Calculated properties

1. monoclinic CrNiRu (space group P2_1/m): DFT-r2SCAN formation energy 0.09 eV/atom
2. rhombohedral PdAu2 (space group R-3m): DFT-r2SCAN formation energy -0.06 eV/atom
3. tetragonal LaMoAsO (space group P4/nmm): DFT-r2SCAN formation energy -1.97 eV/atom
4. hexagonal Zr5Pb3Sn (space group P6_3/mcm): DFT-r2SCAN formation energy -0.46 eV/atom
5. PtAlIrO6 (space group P-31c): DFT-r2SCAN formation energy -1.38 eV/atom
6. RhIr2Zn5 (space group I4/mmm): DFT-r2SCAN formation energy -0.31 eV/atom
7. orthorhombic C12H12NaO12Sm (space group C222_1): r2SCAN+rVV10 formation energy -0.98 eV/atom
8. tetragonal Mg4Ag (space group I4/m): DFT-r2SCAN formation energy -0.08 eV/atom